DFT results

DD-r²SCAN run on HfZrO₄ (#7), nearest-neighbor Y_{Hf}–C_{O} pair, ordered alloy, ground-state structure in each charge state (remark: not checked against measurements) finished: P_min (q = +1, E_F at VBM), lowest principal value of the elastic dipole tensor P_ij (P > 0 for expansion) = 8.3 eV, elastic dipole P_mid (intermediate eigenvalue, positive for outward expansion of the crystal), charge +1, E_F = VBM = 16.4 eV, elastic dipole tensor, max. principal value (q = +1, E_F at VBM, > 0 for expansion) = 23.7 eV
DD-r²SCAN run on rutile SnO₂ (#136), nearest-neighbor Ga_{Sn}–F_{O} pair, lowest-energy configuration for each charge state (remark: not checked against measurements) finished: lowest eigenvalue of the elastic dipole tensor in charge state 0 (positive for lattice expansion) = -10.1 eV, intermediate eigenvalue of the elastic dipole tensor in charge state 0 (positive for lattice expansion) = -7.2 eV, maximum eigenvalue of the elastic dipole tensor P_ij for q = 0 (positive = expansive) = -0.2 eV
DD-r²SCAN run on α-quartz SiO₂, nearest-neighbor S_{O}–Mg_{Si} pair, lowest-energy configuration for each charge state (remark: the supercell may bias an open shell's anisotropy; not checked against measurements) finished: P_min (q = -1, E_F at VBM), lowest principal value of the elastic dipole tensor P_ij (P > 0 for expansion) = 1.3 eV, elastic dipole P_mid (intermediate eigenvalue, positive for outward expansion of the crystal), charge -1, E_F = VBM = 3.3 eV, elastic dipole tensor, max. principal value (q = -1, E_F at VBM, > 0 for expansion) = 13.7 eV
DFT-r2SCAN run on wurtzite ZnO (P63mc), S on O's site next to S on O's site, in its lowest form at each charge (remark: not checked against measurements) finished: P_min (q = +2, E_F at VBM), lowest principal value of the elastic dipole tensor P_ij (P > 0 for expansion) = 19.9 eV, elastic dipole P_mid (intermediate eigenvalue, positive for outward expansion of the crystal), charge +2, E_F = VBM = 29.2 eV, elastic dipole tensor, max. principal value (q = +2, E_F at VBM, > 0 for expansion) = 31.2 eV
DFT-HSE06 run on α-Al₂O₃, nearest-neighbor F_{O}–Ca_{Al} pair, lowest-energy configuration for each charge state (remark: not checked against measurements) finished: P_min (q = -2, E_F at VBM), lowest principal value of the elastic dipole tensor P_ij (P > 0 for expansion) = 10.0 eV, elastic dipole P_mid (intermediate eigenvalue, positive for outward expansion of the crystal), charge -2, E_F = VBM = 37.5 eV, elastic dipole tensor, max. principal value (q = -2, E_F at VBM, > 0 for expansion) = 41.9 eV
DFT-r2SCAN run on 4H-SiC, nearest-neighbor P_{Si}–Ga_{Si} pair, lowest-energy configuration for each charge state (remark: not checked against measurements) finished: lowest eigenvalue of the elastic dipole tensor in charge state 0 (positive for lattice expansion) = 1.8 eV, intermediate eigenvalue of the elastic dipole tensor in charge state 0 (positive for lattice expansion) = 2.4 eV, maximum eigenvalue of the elastic dipole tensor P_ij for q = 0 (positive = expansive) = 2.6 eV
DFT-r2SCAN run on diamond (C), nearest-neighbor O_{C}–Be_{C} pair, lowest-energy configuration for each charge state finished: lowest eigenvalue of the elastic dipole tensor in charge state 0 (positive for lattice expansion) = 7.1 eV, intermediate eigenvalue of the elastic dipole tensor in charge state 0 (positive for lattice expansion) = 14.6 eV, maximum eigenvalue of the elastic dipole tensor P_ij for q = 0 (positive = expansive) = 14.6 eV
DFT-HSE06 run on AlAs, nearest-neighbor Te_{As}–Si_{Al} pair, lowest-energy configuration for each charge state (remark: the pair may not be bound; not checked against measurements) finished: P_min (q = +2, E_F at VBM), lowest principal value of the elastic dipole tensor P_ij (P > 0 for expansion) = 3.7 eV, elastic dipole P_mid (intermediate eigenvalue, positive for outward expansion of the crystal), charge +2, E_F = VBM = 3.7 eV, elastic dipole tensor, max. principal value (q = +2, E_F at VBM, > 0 for expansion) = 4.6 eV